Calculated properties

- La4Bi2AsSe in P2/m: r2SCAN+rVV10 absorption of a small sphere in water (400 to 700 nm) 11 μm²/μm³, absorption of a small sphere in water (700 to 1350 nm) 4.0 μm²/μm³
- Ba1 Ca2 Pt1 Sr1 in P4/mmm, No. 123: r2SCAN states at the Fermi level per eV per atom of its element (Ba 5d) 0.72, states at the Fermi level per eV per atom of its element (Sr 4d) 0.85, states at the Fermi level per eV per atom of its element (Ca 3d) 0.33, states at the Fermi level per eV per atom of its element (Pt 5d) 0.067
- Ca2 Ni1 Rh1 Zn1 in Imm2, No. 44: r2SCAN quadrupole coupling size (Zn) 22.6 MHz, highest NQR line (Zn) 6.39 MHz
- YS2Cl2 in P-1: r2SCAN+rVV10 mean Bader charge (Y) 2.09 e, mean Bader charge (S) -0.31 e, mean Bader charge (Cl) -0.73 e
- Br2 Mo1 O2 in Pmm2, No. 25: r2SCAN+rVV10 shifted to the HSE06 gap refractive index at 589 nm (along a) 6.40, refractive index at 589 nm (along b) 1.92, refractive index at 589 nm (along c) 2.30
- LaMn2B2 in I4/mmm: r2SCAN site moments (Mn) 2.25 μB, site moments (B) -0.21 μB
- F2 H1 Na3 in Immm, No. 71: r2SCAN electron mass (along c) 0.72 m_e, electron mass (along a) 0.73 m_e, electron mass (along b) 0.74 m_e
- Au1 Sn1 Sr1 in P-6m2, No. 187: r2SCAN mean Bader charge (Sr) 1.42 e, mean Bader charge (Au) -1.08 e, mean Bader charge (Sn) -0.33 e
- Ag2 Al3 Ca1 in P6/mmm, No. 191: r2SCAN mean Bader basin volume (Ca) 14.4 Å³, mean Bader basin volume (Ag) 24.9 Å³, mean Bader basin volume (Al) 16.9 Å³
- Al2 B1 La1 Ru2 in P4/mmm, No. 123: r2SCAN mean Bader basin volume (La) 21.9 Å³, mean Bader basin volume (Ru) 22.5 Å³, mean Bader basin volume (Al) 12.4 Å³, mean Bader basin volume (B) 9.1 Å³
- Ag6 O8 Se1 Si1 in I41/amd, No. 141: r2SCAN mean Bader charge (Ag) 0.63 e, mean Bader charge (Si) 3.29 e, mean Bader charge (Se) 2.92 e, mean Bader charge (O) -1.25 e
- Cd1 H6 Na4 in Cc, No. 9: r2SCAN electron density of states mass 1.9 m_e, effective density of conduction states at 300 K 6.4e+19 per cm³, distance to the next conduction band 0.09 eV, hole mass 2.6 m_e, hole density of states mass 6.6 m_e, effective density of valence states at 300 K 4.3e+20 per cm³
- Cl2 Pa2 Rb3 S5 in I4/mmm, No. 139: HSE06 theoretical least direct gap 1.05 eV
- Dy2 Rb3 S6 Sm1 in C2/m, No. 12: r2SCAN+rVV10 electron effective mass 0.54 m_e
- Ce1 K2 N6 O18 in P21/c, No. 14: r2SCAN gap slope with pressure 23.7 meV/GPa, theoretical gap slope with log volume -0.49 eV, theoretical least direct gap slope with log volume -0.49 eV, hydrostatic bulk modulus 20.5 GPa
- alpha-Zr2O(PO4)2 in C2/m, No. 12: r2SCAN bulk modulus 87 GPa
- Ge1 La8 Zn2 in C2/m, No. 12: r2SCAN bulk modulus 34 GPa
- Au1 Co1 S2 in R-3m, No. 166: r2SCAN gap slope with pressure -10.7 meV/GPa, theoretical gap slope with log volume 1.17 eV, theoretical least direct gap slope with log volume -0.37 eV, hydrostatic bulk modulus 109 GPa
- Mo1 O6 Si1 V2 in P1, No. 1: r2SCAN+U elastic constant (C44) 137 GPa, elastic constant (C55) 123 GPa, elastic constant (C66) 94.8 GPa, elastic constant (C14) 15.4 GPa, elastic constant (C15) 29.6 GPa, elastic constant (C16) -1.1 GPa
- Ca1 P1 Rb1 S4 in P21/m, No. 11: r2SCAN+rVV10 shifted to the HSE06 gap refractive index at 589 nm (at 37° from c) 2.09, refractive index at 589 nm (along b) 2.12, refractive index at 589 nm (at 19° from a) 2.15
- N6 Sr7 Zr1 in Pbcn, No. 60: r2SCAN electron mass (along b) 0.41 m_e, electron mass (along c) 0.41 m_e, electron mass (along a) 0.45 m_e
- Mg1 O15 V6 in P1, No. 1: r2SCAN+U (remark: metallic, and in good metals electrons carry most of the heat) bulk over shear modulus 2.12, longitudinal sound speed 6.37 km/s, transverse sound speed 3.43 km/s, mean sound speed 3.83 km/s, Debye temperature 503 K, minimum lattice thermal conductivity 1.4 W/(m K)
- K2PdSe2 in Immm: r2SCAN+rVV10 bulk over shear modulus 1.95, longitudinal sound speed 3.67 km/s, transverse sound speed 2.02 km/s, mean sound speed 2.25 km/s, Debye temperature 225 K, minimum lattice thermal conductivity 0.48 W/(m K)
- Rb2NaYbBr6 in Fm-3m: r2SCAN+rVV10 field gradient Vzz (Rb) -0.112 ×10²¹ V/m², field gradient's asymmetry (Rb) 0.00, quadrupole coupling size (Rb) 0.361 MHz, highest NQR line (Rb) 0.181 MHz, field gradient Vzz (Na) 0.015 ×10²¹ V/m², field gradient's asymmetry (Na) 0.00
- As3 Ba1 Rh5 in Cmcm, No. 63: r2SCAN plasma frequency 1.95 eV, rms Fermi velocity 2.42 ×10⁵ m/s, resistivity times mean free path 33.8 ×10⁻¹⁶ Ω m², lowest plasma frequency 1.76 eV, highest plasma frequency 2.20 eV, resistivity times mean free path along best axis 28.7 ×10⁻¹⁶ Ω m²
- WSe6ICl6 in P-1: r2SCAN+U+rVV10 shear modulus 7.8 GPa, Young's modulus 20.3 GPa, Poisson ratio 0.30, density 4.26 g/cm³, hydrostatic bulk modulus 16.5 GPa, universal anisotropy index 0.74
- Li4 Ni1 O6 Ru1 in C2, No. 5: r2SCAN+U formation energy -1.76 eV/atom
- Ca3SbP in Cmcm: HSE06 theoretical band gap 1.08 eV
- La2 Si1 Te1 in R-3m, No. 166: r2SCAN+rVV10 resistivity times mean free path along worst axis 259 ×10⁻¹⁶ Ω m²
- La2 Ni1 Rh2 in Cmce, No. 64: r2SCAN quadrupole coupling size (Ni) 11.9 MHz, highest NQR line (Ni) 6.66 MHz, field gradient Vzz (Rh) -13.1 ×10²¹ V/m², field gradient's asymmetry (Rh) 0.65
- Sr3Ag7Ga2 in R-3m: r2SCAN electrons per atom (filled shells, Ag 4d) 9.8, band centre from the Fermi level (filled shells, Ag 4d) -5.07 eV, electrons per atom (filled shells, Ga 4s) 1.5, band centre from the Fermi level (filled shells, Ga 4s) -6.20 eV, electrons per atom (filled shells, Ga 4p) 2.6, band centre from the Fermi level (filled shells, Ga 4p) -2.90 eV
- Ca2 Mg1 Rh2 in P4/mbm, No. 127: r2SCAN interband ε2 (3 eV) 13, interband ε2 (5 eV) 3.9